Computed values

Li4Si2S5O (Cm)
functional: DFT-PBEsol
frequency of the lowest Γ-point optical mode (negative values denote imaginary frequencies): 21.71 cm⁻¹

Ca1 F1 S1 (C2/m)
functional: HSEsol+SOC
frequency of the lowest Γ-point optical mode (negative values denote imaginary frequencies): 100.9 cm⁻¹

As1 Co2 Ni9 (P4/mmm)
functional: PET-OMat-S (machine-learned potential)
frequency of the lowest Γ-point optical mode (negative values denote imaginary frequencies): 96.03 cm⁻¹

Bi2 Mg1 Sn2 (R-3m)
functional: DFT-HSE06
frequency of the lowest Γ-point optical mode (negative values denote imaginary frequencies): 47.13 cm⁻¹

beta-Mg2Si, +2.4% uniaxial deformation along [111], cell otherwise fixed
functional: PBEsol+D3(BJ)
frequency of the lowest Γ-point optical mode (negative values denote imaginary frequencies): 274.2 cm⁻¹

VNbTiRu3 (P4mm)
functional: MACE-MPA-0 (machine-learned potential)
frequency of the lowest Γ-point optical mode (negative values denote imaginary frequencies): 75.12 cm⁻¹

S1 Se1 Ta1, ultrathin sheet, εxx = +3%, other strain components zero, x ∥ shortest lattice vector
functional: DFT-r2SCAN
frequency of the lowest Γ-point optical mode (negative values denote imaginary frequencies): 155.8 cm⁻¹

Cu1 Rh2 Te4 (Fd-3m)
functional: MACE-MPA-0 (machine-learned potential)
frequency of the lowest Γ-point optical mode (negative values denote imaginary frequencies): 63.68 cm⁻¹